DFT results

Q: What does an optimally tuned hybrid (PBE-based, with a spin-orbit correction) give for MgGa2SiN4 (I-42m)?
A: The theoretical smallest vertical gap minus fundamental gap at the optimally tuned hybrid level is 0.18 eV.

Q: What does an optimally tuned hybrid (PBE-based, with a spin-orbit correction) give for natrotantite (Na2Ta4O11)?
A: The theoretical smallest vertical gap minus fundamental gap at the optimally tuned hybrid level is 0.21 eV.

Task: estimate the an optimally tuned hybrid (PBE-based, with a spin-orbit correction) result for As4Se4 (P21/c).
Answer: theoretical smallest vertical gap minus fundamental gap at the optimally tuned hybrid level 0.34 eV

Task: estimate the an optimally tuned hybrid (PBE-based, with a spin-orbit correction) result for Zn4Se3S (P-43m).
Answer: theoretical smallest vertical gap minus fundamental gap at the optimally tuned hybrid level 0.00 eV

Q: What does an optimally tuned hybrid (PBE-based, with a spin-orbit correction) give for wurtz-stannite Cu2HgSiS4?
A: The theoretical smallest vertical gap minus fundamental gap at the optimally tuned hybrid level is 0.00 eV.

Task: estimate the an optimally tuned hybrid (PBE-based, with a spin-orbit correction) result for Cu2InBS4 (I-4).
Answer: theoretical smallest vertical gap minus fundamental gap at the optimally tuned hybrid level 0.05 eV

Q: What does an optimally tuned hybrid (PBE-based, with a spin-orbit correction) give for ordered Ge0.125Si0.875 (P-43m)?
A: The theoretical smallest vertical gap minus fundamental gap at the optimally tuned hybrid level is 0.00 eV.

Q: What does an optimally tuned hybrid (PBE-based) give for CaV2O6 (C2/m)?
A: The theoretical smallest vertical gap minus fundamental gap at the optimally tuned hybrid level is 0.02 eV, the optimally tuned α_SR is 22.3 % and the Wannier spread Ω of the orbital used for tuning is 1.07 Å².